Simulation summary

a mean-field microkinetic model on optB88-vdW//rev-vdW-DF2 (worse than guessing on published processes) run on two-step rhodium thermal ALD on a Rh(111) substrate with a Rh(hfacac)(CO)2–H2O2 pulse sequence, doses: 10 Pa for 2 s then 100 Pa for 10 s, with 5 s purges, hfac: hexafluoroacetylacetonate (remark: this model missed its lab check; depends on steps whose barriers are unknown; the model has no sink for the precursor's carbon, so any that stays limits growth; no growth of Rh, with solid C favoured; that may be false, as this functional puts deposition too far uphill) finished: net Rh GPC at 100 °C = 0.00 atoms/nm², net Rh GPC at 200 °C = 0.00 atoms/nm²